Computed values

PaCrAl [C2/m]
functional: r²SCAN
interband contribution to ε2 at 0.5 eV: 48
interband contribution to ε2 at 0.75 eV: 44
interband contribution to ε2 at 1 eV: 56
interband contribution to ε2 at 1.25 eV: 44
interband contribution to ε2 at 1.5 eV: 36
interband contribution to ε2 at 2 eV: 26

Co₂CuNi [R3̄m]
functional: r²SCAN
interband contribution to ε2 at 0.5 eV: 49
interband contribution to ε2 at 0.75 eV: 28
interband contribution to ε2 at 1 eV: 27
interband contribution to ε2 at 1.25 eV: 26
interband contribution to ε2 at 1.5 eV: 26
interband contribution to ε2 at 2 eV: 20

SrLaPd2Sb2 [P-3m1]
functional: r2SCAN+rVV10
interband contribution to ε2 at 0.5 eV: 22
interband contribution to ε2 at 0.75 eV: 13
interband contribution to ε2 at 1 eV: 9.6
interband contribution to ε2 at 1.25 eV: 11
interband contribution to ε2 at 1.5 eV: 17
interband contribution to ε2 at 2 eV: 11

Ag₂CaIn [P6₃/mmc]
functional: r²SCAN
interband contribution to ε2 at 0.5 eV: 79
interband contribution to ε2 at 0.75 eV: 61
interband contribution to ε2 at 1 eV: 27
interband contribution to ε2 at 1.25 eV: 14
interband contribution to ε2 at 1.5 eV: 8.6
interband contribution to ε2 at 2 eV: 5.2

CoNNi₂Pd [P4/mmm]
functional: r²SCAN
interband contribution to ε2 at 3 eV: 10
interband contribution to ε2 at 5 eV: 8.4

Hf2SeS2 [Immm]
functional: r²SCAN
interband contribution to ε2 at 0.5 eV: 21
interband contribution to ε2 at 0.75 eV: 8.6
interband contribution to ε2 at 1 eV: 6.9
interband contribution to ε2 at 1.25 eV: 3.8
interband contribution to ε2 at 1.5 eV: 1.8
interband contribution to ε2 at 2 eV: 4.5

Ga₃La₂Rh₄Sn [P4̄m2]
functional: r²SCAN
interband contribution to ε2 at 0.5 eV: 50
interband contribution to ε2 at 0.75 eV: 48
interband contribution to ε2 at 1 eV: 53
interband contribution to ε2 at 1.25 eV: 34
interband contribution to ε2 at 1.5 eV: 20
interband contribution to ε2 at 2 eV: 18

GaGeMg [R3̄m]
functional: r²SCAN
interband contribution to ε2 at 3 eV: 19
interband contribution to ε2 at 5 eV: 4.7

Rh₂S₃Sn [P3̄m1]
functional: r²SCAN
interband contribution to ε2 at 0.5 eV: 41
interband contribution to ε2 at 0.75 eV: 35
interband contribution to ε2 at 1 eV: 34
interband contribution to ε2 at 1.25 eV: 26
interband contribution to ε2 at 1.5 eV: 18
interband contribution to ε2 at 2 eV: 17

As₂PtSr₂ [C2/m]
functional: r2SCAN+rVV10
interband contribution to ε2 at 3 eV: 8.7
interband contribution to ε2 at 5 eV: 6.3

Sc₂Se₄Y [P2/m]
functional: r²SCAN
interband contribution to ε2 at 0.5 eV: 0.72
interband contribution to ε2 at 0.75 eV: 0.49
interband contribution to ε2 at 1 eV: 0.46
interband contribution to ε2 at 1.25 eV: 0.64
interband contribution to ε2 at 1.5 eV: 1.0
interband contribution to ε2 at 2 eV: 0.73

PrPtSn [P6̄2m]
functional: r²SCAN
interband contribution to ε2 at 0.5 eV: 19
interband contribution to ε2 at 0.75 eV: 11
interband contribution to ε2 at 1 eV: 23
interband contribution to ε2 at 1.25 eV: 27
interband contribution to ε2 at 1.5 eV: 28
interband contribution to ε2 at 2 eV: 26

AlAuCu₂Zn [P2₁/m]
functional: r²SCAN
interband contribution to ε2 at 3 eV: 7.6
interband contribution to ε2 at 5 eV: 4.8

Pd₂Pt₅Sn [Pbam]
functional: r²SCAN
interband contribution to ε2 at 3 eV: 12
interband contribution to ε2 at 5 eV: 5.7

RuSc₂Zn [Fm3̄m]
functional: r²SCAN
interband contribution to ε2 at 3 eV: 11
interband contribution to ε2 at 5 eV: 7.6

Ga₉Ir₂Sr₃ [Immm]
functional: r²SCAN
interband contribution to ε2 at 3 eV: 14
interband contribution to ε2 at 5 eV: 7.2